DFT results

Fe8Al2Si (C2/m) by r2SCAN, with independent particles → k (film, λ = 193 nm) 1.71, real part of the film's complex refractive index at 193 nm 1.98
Cu2CoO4 (Fd-3m) by r2SCAN+U, with independent particles → k (film, λ = 193 nm) 0.61, real part of the film's complex refractive index at 193 nm 1.55
Sn3U (Pm-3m) by r2SCAN, with independent particles → k (film, λ = 193 nm) 2.53, real part of the film's complex refractive index at 193 nm 0.87, thickness for OD 3 at 193 nm 45 nm
Cu2La4O (I4/mmm) by r2SCAN, with independent particles → k (film, λ = 193 nm) 1.69, real part of the film's complex refractive index at 193 nm 1.13
Fe2Mo Laves phase (P63/mmc) by r2SCAN, with independent particles → k (film, λ = 193 nm) 2.28, real part of the film's complex refractive index at 193 nm 0.86
MgNa2SiO4 (Pc) by r2SCAN with the gap of HSE06, with independent particles → k (film, λ = 193 nm) 0.02, real part of the film's complex refractive index at 193 nm 1.79
Ca3Sc2Ge3O12 (Ia-3d) by r2SCAN with the gap of HSE06, with independent particles → k (film, λ = 193 nm) 0.09, real part of the film's complex refractive index at 193 nm 2.23
Al8Mn4Lu (I4/mmm) by r2SCAN, with independent particles → k (film, λ = 193 nm) 2.58, real part of the film's complex refractive index at 193 nm 1.33
D019 Al3La by r2SCAN, with independent particles → k (film, λ = 193 nm) 2.49, real part of the film's complex refractive index at 193 nm 0.67, thickness for OD 3 at 193 nm 46 nm
Au7Ag (Fm-3m) by r2SCAN, with independent particles → k (film, λ = 193 nm) 1.22, real part of the film's complex refractive index at 193 nm 1.63, thickness for OD 3 at 193 nm 88 nm
CuCa2N2 (I4/mmm) by r2SCAN+rVV10, with independent particles → k (film, λ = 193 nm) 1.01, real part of the film's complex refractive index at 193 nm 1.96
FeV (Fd-3m) by r2SCAN, with independent particles → k (film, λ = 193 nm) 2.16, real part of the film's complex refractive index at 193 nm 0.90
GdCrO3 (Pnma) by r2SCAN with the gap of HSE06, with independent particles → k (film, λ = 193 nm) 0.42, real part of the film's complex refractive index at 193 nm 2.63
GeAs2Te4 (R-3m) by r2SCAN with the gap of HSE06, with independent particles → k (film, λ = 193 nm) 1.45, real part of the film's complex refractive index at 193 nm 1.28
PdMgSr3 (Cm) by r2SCAN, with independent particles → k (film, λ = 193 nm) 0.98, real part of the film's complex refractive index at 193 nm 0.77, thickness for OD 3 at 193 nm 115 nm
MnIr2 (Immm) by r2SCAN, with independent particles → k (film, λ = 193 nm) 2.07, real part of the film's complex refractive index at 193 nm 1.09, thickness for OD 3 at 193 nm 54 nm